{"formula": "Li2NaTaS4", "sg": "P-42m", "case": "+4.5% biaxial strain in the (001) plane, other dimensions held", "xc": "GGA-PBEsol", "static dielectric constant κ": 3.8}
{"formula": "ZrRuIrSi2", "sg": "I-4m2", "case": "lattice parameters set to ZrRuCoSi2 values", "xc": "r²SCAN", "basal-plane ρe-ph at 300 K [μΩ-cm]": 22.72, "ρc (phonon-limited, 300 K) [μΩ-cm]": 10.30, "electron-phonon coupling constant λ": 0.381, "electronic MFP λe (T = 300 K) [nm]": 8.009}